First-principles data

According to optB88-vdW//rev-vdW-DF2, the reaction Ti(CH3)* + H* → Ti* + CH4* on Al-terminated γ-TiAl(110) (remark: the same calculation in rev-vdW-DF2 missed its lab check; the saddle is only one stage's, and another may be higher; DFT didn't follow the whole path) has an E_a relative to separately adsorbed reactants of 0.91 eV.
At the PBEsol level, lithium- and phosphorus-codoped wurtzite GaN, with 4.17% and 4.17% of cation sites occupied, respectively (fully relaxed, single Ga₄₄Li₂P₂N₄₈ SQS) (remark: not checked against measurements) shows a longitudinal acoustic velocity along c (open circuit) of 7.90 km s⁻¹.
According to transition-state theory on optB88-vdW//r2SCAN+rVV10, the reaction Hf(NMe2)4 → C8H23HfN4* + H* (by C-H scission; Hf(NMe2)4 = tetrakis(dimethylamido)hafnium) at a full inhibitor layer of iodoethane (bound by EtI → C2H5* + I*; 2.7 per nm²) on clean Cu(111) surface (1.48 nm² slab cell, gas phase at 10 Pa) (remark: not checked against measurements; a product has no bond to the surface, and might desorb; assumes that the H is carried off; the inhibitors move aside, over an unknown barrier; with estimated vibrations) has a log₁₀ of the net reaction rate per surface site (s⁻¹) at 150 °C, side reactions ignored of -6.5, a log₁₀ of the net reaction rate per surface site (s⁻¹) at 250 °C, side reactions ignored of -6.3 and a log₁₀ of the net reaction rate per surface site (s⁻¹) at 350 °C, side reactions ignored of -6.1.
At the rev-vdW-DF2 level, Hf4Al3 in P6/mmm shows a closest Al–Al separation of 2.668 Å, a d_min(Al-Hf) of 3.012 Å and a closest Hf–Hf separation of 2.596 Å.
At the LAK ΔSCF on r2SCAN geometries level, a Zn atom (neighbours O at 1.90, 1.96, 2.02 and 2.08 Å; nearest metal Ga at 2.93 Å; 3.48 Å from the defect) at interstitial H (charge +1; as a hydroxyl; nearest metals Zn at 2.3 Å, In at 2.6 Å, Ga at 2.7 Å, In at 2.7 Å and In at 2.9 Å) in amorphous In-Ga-Zn oxide (In:Ga:Zn = 4:1:1) (remark: not checked against measurements; a learned potential made the glass; includes a lasting rearrangement of the glass; without the cell's charged background, about 0.2 eV higher per unit of positive charge) shows a ΔE_B(Zn 2p) with respect to the pristine-film Zn average of 0.41 eV.
At the ωB97M-V/SMD//B3LYP-D4 with no outer waters level, aqueous [Si(C7H5O3)(OH)3] (tetrahedral, singlet, ligand bound by 1 carboxyl O, protonated at phenolic O; ligand, in any protonation state: salicylate) shows a highest occupied orbital eigenvalue ε_H of -8.851 eV, an orbital energy of the possibly diffuse LUMO of 0.261 eV, an implicit solvation energy of -55.9 kJ/mol and an electric dipole moment of 3.37 D.
At the rev-vdW-DF2 level, the band of the O-H stretch of OH bonded to Hf (one mode per cell) at the reacting site after the step Hf-O-H* + ZrCl4 → Hf-O-ZrCl3* + HCl (earlier: HfCl4 binds at O-H and loses Cl as HCl, then H2O replaces the grafted group's Cl with OH, releasing HCl (three times)) on Q³ α-cristobalite SiO₂(101) surface (4.9 SiOH nm⁻²) (A_cell = 1.6 nm²) (remark: such values missed their lab check in r2SCAN+rVV10; the product may have lower forms) shows a harmonic vibrational wavenumber ν̃ of 3736 1/cm.
According to RPBE//rev-vdW-DF2, the dissociation step *CCN → *CN + *C on the Al-terminated (110) facet of Al₃Ti (remark: not checked against measurements) has a ΔE_rxn (species adsorbed separately) of 1.38 eV.